Computed values

[DFT-r2SCAN] PdY₂As₂ (P6₃mc, No. 186): average DOS within approximately ±0.4 eV of the Fermi level = 0.193 states/eV per atom
[HISS] ZrTaS₄ (P2/m, No. 10): average DOS within approximately ±0.4 eV of the Fermi level = 0.291 states/eV per atom
[vdW-DF3-opt2] Al₃TiZr₂ (P6₃/mmc, No. 194): average DOS within approximately ±0.4 eV of the Fermi level = 0.953 states/eV per atom
[DFT-PBEsol] SrCuGe (P4/nmm), neutral Sr-on-Cu antisite, 24-atom cell: average DOS within approximately ±0.4 eV of the Fermi level = 0.561 states/eV per atom
[optB88-vdW] Y₃Mg₈Ca (P3m1, No. 156): average DOS within approximately ±0.4 eV of the Fermi level = 0.997 states/eV per atom
[DFT-PBEsol] SnNiLa₃ (P6₃/mmc, No. 194), lead dopant on a tin site, 1-in-6 replacement (remark: doubtful: the cells may differ in a second way, such as a distortion that only some of them made, so their differences needn't come from the stated change): average DOS within approximately ±0.4 eV of the Fermi level = 1.026 states/eV per atom
[DFT-HSE06] V₃ScB₈ (P6/mmm, No. 191), neutral vanadium on the scandium site, periodic cell with 48 atoms: average DOS within approximately ±0.4 eV of the Fermi level = 0.281 states/eV per atom
[optB86b-vdW] Ru₆V₅Si (Cmmm, No. 65), neutral vanadium monovacancy (next to 8 Ru), periodic cell with 36 atoms: average DOS within approximately ±0.4 eV of the Fermi level = 0.988 states/eV per atom
[DFT-PBEsol] AlCu₄Hf (F-43m, No. 216): average DOS within approximately ±0.4 eV of the Fermi level = 0.440 states/eV per atom
[DFT-PBEsol] SnIrRuTi (I-4m2, No. 119), aluminum dopant on a tin site, 1-in-8 replacement: average DOS within approximately ±0.4 eV of the Fermi level = 0.379 states/eV per atom
[DFT-HSE06] Ca5Ge3 (I4/mcm), neutral He interstitial, 32-atom cell (remark: doubtful: the average over energy may be far from the value at the Fermi level itself, and can even change the other way): average DOS within approximately ±0.4 eV of the Fermi level = 0.353 states/eV per atom
[rev-vdW-DF2] WC-type zirconium monotelluride, silver dopant on a zirconium site, 1-in-18 replacement: average DOS within approximately ±0.4 eV of the Fermi level = 0.441 states/eV per atom
[WC] B20 nickel monosilicide (P2₁3, No. 198): average DOS within approximately ±0.4 eV of the Fermi level = 0.358 states/eV per atom
[DFT-PBEsol] Cu₂Ag (Fd-3m, No. 227), neutral copper monovacancy, periodic cell with 24 atoms: average DOS within approximately ±0.4 eV of the Fermi level = 0.318 states/eV per atom
[DFT-r2SCAN] CoIrTa (P6₃/mmc, No. 194), niobium dopant on a tantalum site, doped with 25% niobium: average DOS within approximately ±0.4 eV of the Fermi level = 0.659 states/eV per atom
[rVV10] Pt₃SeS₃Te₂ (P3m1, No. 156): average DOS within approximately ±0.4 eV of the Fermi level = 0.362 states/eV per atom
[rev-vdW-DF2] Rh₂LaP₂ (P4/nmm, No. 129), neutral lanthanum monovacancy, periodic cell with 40 atoms: average DOS within approximately ±0.4 eV of the Fermi level = 0.568 states/eV per atom
[vdW-DF3-opt2] ordered NbW₀.₅Mo₁.₅ (Cmmm, No. 65): average DOS within approximately ±0.4 eV of the Fermi level = 0.560 states/eV per atom
[DFT (LDA)] Ag₆YMg (C2/m, No. 12), lead dopant on a silver site (next to 8 Ag, 3 Mg and 1 Y), doped with 4.17% lead: average DOS within approximately ±0.4 eV of the Fermi level = 0.369 states/eV per atom
[DFT-PBEsol] Au₂Nb₃ (I4/mmm, No. 139): average DOS within approximately ±0.4 eV of the Fermi level = 0.637 states/eV per atom
[vdW-DF2] Sr2Ir2GaSi (P4mm), Cu substituting for Si, 1 in 4: average DOS within approximately ±0.4 eV of the Fermi level = 0.417 states/eV per atom
[DFT-r2SCAN] Sc2HfZr4Ti (P4/mmm), neutral He interstitial, 32-atom cell: average DOS within approximately ±0.4 eV of the Fermi level = 1.302 states/eV per atom
[DFT-r2SCAN] Ir₈Cr (I4/mmm, No. 139), copper dopant on an iridium site (next to 1 Cr and 11 Ir), 1-in-24 replacement: average DOS within approximately ±0.4 eV of the Fermi level = 0.846 states/eV per atom
[DFT-HSE06] SnAgPt₆ (P4/mmm, No. 123), neutral interstitial nitrogen, periodic cell with 32 atoms: average DOS within approximately ±0.4 eV of the Fermi level = 0.545 states/eV per atom
[DFT-HSE06] NiHfGe₂ (P4/nmm, No. 129), neutral germanium self-interstitial, periodic cell with 32 atoms: average DOS within approximately ±0.4 eV of the Fermi level = 0.424 states/eV per atom
[r2SCAN+D3(BJ)] Al₄Cu₃AgTi₄ (Amm2, No. 38): average DOS within approximately ±0.4 eV of the Fermi level = 0.509 states/eV per atom, spin polarisation near the Fermi level = -1.79 %, maximum local spin moment = 1.192 μB
[DFT-r2SCAN] PtW (Amm2, No. 38), palladium dopant on a platinum site (next to 4 Pt and 8 W), 1-in-18 replacement: average DOS within approximately ±0.4 eV of the Fermi level = 0.556 states/eV per atom
[DFT-PBEsol] Al₄Nb₂Zr (I4/mmm, No. 139): average DOS within approximately ±0.4 eV of the Fermi level = 0.447 states/eV per atom
[DFT-PBEsol] La4CoNi3O10 (P-1): average DOS within approximately ±0.4 eV of the Fermi level = 0.371 states/eV per atom, spin polarisation near the Fermi level = -62.54 %, maximum local spin moment = 1.133 μB, ΔE_mix vs. C2/c La₂Ni₂O₅ and C2/c La₂Co₂O₅ = 12.82 meV per atom
[HSE06+D3(BJ)] 1T-niobium ditelluride, tin dopant on a tellurium site, doped with 25% tin: average DOS within approximately ±0.4 eV of the Fermi level = 0.467 states/eV per atom
[DFT-HSE06] Mo₂NbTi (P4/mmm, No. 123), lead dopant on a molybdenum site, 1-in-16 replacement: average DOS within approximately ±0.4 eV of the Fermi level = 0.837 states/eV per atom
[MN12-SX] rocksalt indium phosphide (Fm-3m, No. 225) (remark: doubtful: the k-mesh, or the interpolation on it, may be too coarse): average DOS within approximately ±0.4 eV of the Fermi level = 0.453 states/eV per atom